Simulation summary

When EuPdPt2 (R-3m) is calculated with DFT (r2SCAN), the atomic volume is 18.8 Å^3/atom.